Simulation summary

Formula; Symmetry; Functional; Magnetic moment [μB per atom]
Ag4RhNi; I422; HSE12s; 0.30